First-principles data

According to r2SCAN+U+rVV10, a (20-1)-oriented α-cobalt metavanadate surface [C2/m] has a γ_surf of 1.11 J/m2. According to r2SCAN, the (11-23) surface of Ti6ON [P-31c] has a γ_surf of 2.22 J/m2. At the PBEsol level, a (0001)-oriented V16Cd8C11 surface [R-3m] shows a γ_surf of 0.71 J/m2. According to PBEsol, a (321)-oriented Pa4Ge3 surface [I-43d] has a γ_surf of 1.63 J/m2. According to r2SCAN, a (113)-oriented La4Cu2Te3 surface [C2/m] has a γ_surf of 0.62 J/m2. According to r2SCAN, the (11-21) surface of MoNiP [P-62m] (no spin) has a γ_surf of 1.86 J/m2. At the PBEsol level, a (100)-oriented CePt12 surface [I4/mmm] shows a γ_surf of 1.67 J/m2. In experiments on Fe (γ, Fm-3m), the mean surface energy is 2.15 J/m² (high temperature, printed temperature unit doubtful). According to r2SCAN, a (311)-oriented fcc iron surface has a γ_surf of 2.33 J/m2. At the r2SCAN+rVV10 level, a (02-1)-oriented Zr6VBr11 surface [P-1] shows a γ_surf of 0.21 J/m2. At the r2SCAN level, a (102)-oriented W2AlSi3 surface [P4mm] shows a γ_surf of 2.41 J/m2. According to r2SCAN+rVV10, the (112) surface of Li7BiS2 [I41md] has a γ_surf of 0.57 J/m2. According to r2SCAN+rVV10, the (102) surface of TeSeO4 [P21] has a γ_surf of 0.49 J/m2. At the r2SCAN level, a (010)-oriented PdAlO4 surface [Cmmm] shows a γ_surf of 0.65 J/m2. At the r2SCAN level, a (11-20)-oriented Ca2MgSeS2 surface [P3m1] shows a γ_surf of 0.90 J/m2. According to r2SCAN+rVV10, a (10-11)-oriented Li2Mo3Te4 surface [R3] (remark: perhaps lowered by a distortion) has a γ_surf of 0.48 J/m2. According to r2SCAN, a (100)-oriented ammonium copper trifluoride surface [I4/mcm] has a γ_surf of 0.12 J/m2. At the r2SCAN+rVV10 level, a (11-1)-oriented Y3NTe3 surface [P2_1/c] shows a γ_surf of 0.74 J/m2. At the r2SCAN+rVV10 level, a (210)-oriented Ba3PbSe4 surface [Pm-3m] shows a γ_surf of 0.55 J/m2. According to r2SCAN+rVV10, a (112)-oriented RbKSn2 surface [I4_1/acd] has a γ_surf of 0.27 J/m2. According to r2SCAN+U, a (001)-oriented gamma-copper pyrovanadate surface has a γ_surf of 0.66 J/m2. According to r2SCAN+rVV10, a (401)-oriented NbMoTe3I surface [C2/m] has a γ_surf of 0.25 J/m2. According to r2SCAN, a (21-31)-oriented Fe3CoSi4 surface [R3] has a γ_surf of 2.30 J/m2. According to r2SCAN, a (001)-oriented Lu3Mg2GaGe2O12 surface [I4_1/a] has a γ_surf of 1.39 J/m2. At the r2SCAN level, a (100)-oriented manganese disilicide surface [P4/mmm] shows a γ_surf of 1.90 J/m2. According to r2SCAN+rVV10, a (11-22)-oriented Ca2ThF6 surface [P6_3/mmc] (remark: perhaps lowered by a distortion) has a γ_surf of 0.67 J/m2. According to r2SCAN, a (110)-oriented CuCdBeGaTe4 surface [I-4] has a γ_surf of 0.34 J/m2. According to r2SCAN, a (110)-oriented PaCo2Al surface [Fm-3m] (remark: perhaps lowered by a distortion) has a γ_surf of 1.47 J/m2. At the r2SCAN level, a (121)-oriented lanthanum aluminate surface [Imma] shows a γ_surf of 1.50 J/m2. According to r2SCAN, a (001)-oriented Ir6ZnGa4Al surface [P4mm] has a γ_surf of 1.66 J/m2. According to r2SCAN+rVV10, a (110)-oriented KLiAgSbSe2S2 surface [C2] has a γ_surf of 0.35 J/m2. According to r2SCAN, a (10-10)-oriented TmCuZn2O4 surface [P-3m1] has a γ_surf of 1.00 J/m2. At the r2SCAN level, the (331) surface of LiScCuAl [F-43m] shows a γ_surf of 1.44 J/m2.